When Na2SrVCl6 (R3, #146) is calculated with r2SCAN+U+rVV10, the net magnetization is 0.14 T.
We ran r2SCAN meta-GGA on Ni3RhIr (P-1, #2) and found that its net magnetization is 0.71 T and its spin polarization P at the Fermi energy is -44 %.
When Cs6ZnCoO5 (Cm, #8) is calculated with r2SCAN+U+rVV10, the net magnetization is 0.11 T.
We ran r2SCAN meta-GGA on WFeNi2 (I-4m2) and found that its net magnetization is 0.28 T and its spin polarization P at the Fermi energy is -55 %.
When Ca6AgIn2 (P-3m1, #164) is calculated with r2SCAN meta-GGA, the net magnetization is 0.039 T and the spin polarization P at the Fermi energy is -6 %.
When LiPbMoF6 (P-31c) is calculated with r2SCAN+U, the net magnetization is 0.26 T.
When Y2FeIrO7 (Imma, #74) is calculated with r2SCAN+U, the net magnetization is 0.27 T and the spin polarization P at the Fermi energy is 100 %.
We ran r2SCAN meta-GGA on Y5Ga2As (I4/mcm, #140) and found that its net magnetization is 0.016 T and its spin polarization P at the Fermi energy is 3 %.
When ZrTiFe4 (P-3m1, #164) is calculated with r2SCAN meta-GGA, the net magnetization is 0.97 T and the spin polarization P at the Fermi energy is -2 %.
We ran r2SCAN+U on Ag7MnF12 (P-1, #2) and found that its net magnetization is 0.085 T and its spin polarization P at the Fermi energy is 95 %.
When Mn2Pd5Ga (Pbam) is calculated with r2SCAN meta-GGA, the net magnetization is 0.92 T and the spin polarization P at the Fermi energy is 50 %.
When K3MnPu2S6 (C2/m, #12) is calculated with r2SCAN+rVV10, the net magnetization is 0.54 T and the spin polarization P at the Fermi energy is 100 %.
When HgNi5Br12 (C2/m, #12) is calculated with r2SCAN+U+rVV10, the net magnetization is 0.053 T.
We ran r2SCAN meta-GGA on MnPd7 (Fm-3m, #225) and found that its net magnetization is 0.63 T and its spin polarization P at the Fermi energy is -56 %.
When ScZrCu (C2/m) is calculated with r2SCAN meta-GGA, the net magnetization is 0.10 T and the spin polarization P at the Fermi energy is -2 %.
When LaSc3 (Imm2, #44) is calculated with r2SCAN meta-GGA, the net magnetization is 0.066 T and the spin polarization P at the Fermi energy is 20 %.